## Σ17 [1-10](334) symmetric tilt grain boundary in CsCl-type RhAl
RPBE results
remark: not checked against measurements; a lower structure may exist
W_sep (work of separation): 2.50 J/m^2

## (110) bcc Mo/(111) fcc Cu junction incorporating 7.8 interfacial Cl atoms per nm² of contact area, listed from the bottom up, matched at 11:14 surface cells, strained by up to 1.7%, each crystal's close-packed rows turned from the last one's by 4°
RPBE results
remark: the same calculation in r2SCAN missed its lab check; an idealized interface
W_sep (weakest cleavage plane): 0.43 J/m^2

## the C54 TiSi2(001) / 7.7 N atoms per nm² / bcc Mo(110) junction, listed from the bottom up, matched at 4:11 surface cells, strained by up to 2%, each crystal's close-packed rows turned from the last one's by 13°, with a the shortest axis and c the longest
r²SCAN results
remark: this method missed its lab check; an idealized interface; the parted faces rebuild; a lower structure may exist
W_sep (weakest cleavage plane): 2.80 J/m^2

## Σ3 (112)[1-10] symmetric tilt grain boundary in bcc Nb
PBEsol results
remark: not checked against measurements
W_sep (work of separation): 5.03 J/m^2

## (20-23)[1-210] symmetric tilt grain boundary in hcp Ti
r²SCAN results
remark: not checked against measurements; r2SCAN puts another bulk phase lower
W_sep (work of separation): 3.26 J/m^2

## Σ99 (7 7 10)[1-10] symmetric tilt grain boundary in bcc Mo
PBEsol results
remark: not checked against measurements
W_sep (work of separation): 4.86 J/m^2

## symmetrical Σ3 (111) tilt boundary about [1-10] in fcc silver
r²SCAN results
remark: not checked against measurements
W_sep (work of separation): 1.84 J/m^2

## β-Sn (111)[1-10] symmetric tilt grain boundary
RPBE results
remark: not checked against measurements
W_sep (work of separation): 0.52 J/m^2